Computed values

- Zn6Cd2SeS5Te2 (space group Cmm2): PBE+D3 (remark: doubtful) hole conductivity effective mass (directional harmonic mean) 0.284 m₀
- W2Mo2S3Te5 (space group Pm), -1.5% uniaxial strain along [100]: r2SCAN+D3(BJ) hole conductivity effective mass (directional harmonic mean) 2.109 m₀, E(ε) − E(0) 2.580 meV per atom, uniaxial normal stress (compression negative) -2.341 GPa
- α-trisilicon tetranitride, -0.5% biaxial strain in the (11-20) plane: DFT-PBEsol (remark: doubtful) hole conductivity effective mass (directional harmonic mean) 1.349 m₀
- PbHfSr2O6 (space group Fm-3m): DFT-r2SCAN (remark: doubtful) hole conductivity effective mass (directional harmonic mean) 1.278 m₀